At the r2SCAN level, In4Al4P3As5 (Cm) shows a unit-cell parameter a of 13.60 angstrom, a b-axis length of 4.100 angstrom and a lattice parameter c of 14.27 angstrom.
At the r2SCAN level, a Cu atom occupying a Co lattice site (site 7 of 7) in intermetallic IrRh₆Co₇ (P3m1) (14.3% Cu) shows a density of electronic states g(E) within roughly 0.4 eV on either side of the Fermi level of 0.995 states/eV per atom, a spin polarization near E_F of -17.35 %, a total spin moment per cell of 15.26 μB and a largest atomic spin magnetic moment of 2.091 μB.
According to r2SCAN, intermetallic FeCo₅ (101̄0) (P6̄2m) (14.8 Å film) (remark: doubtful: it includes the strain energy of another functional's geometry) has a surface energy of 2.36 J m⁻².
According to PBEsol, W substituting for Al in chalcopyrite CuAlS2 (I-42d) (1 in 8) has a calculated largest E_g near the Fermi energy of 0.643 eV and a calculated HOMO-LUMO energy gap ΔE_HL of 0.000 eV. In the lab, undoped CuAlS2 (chalcopyrite, I-42d) shows a band gap of 3.49 eV (direct).